formula  symmetry  method  remark  enthalpy of mixing ΔH_mix from the P4/mmm end members NiCu₆Zn and NiAg₆Zn [meV/atom]
tetragonal NiCu₄Ag₂Zn  P4/mmm  DFT-LDA  doubtful: it includes the strain energy of another functional's geometry  68.88